DFT results

ordered Sn0.5Si0.5O2 (C2), (100) biaxial strain, ε = +1.5% / PBE / strain-induced change in total energy: 1.054 meV/atom / mean biaxial stress (tension positive): 0.795 GPa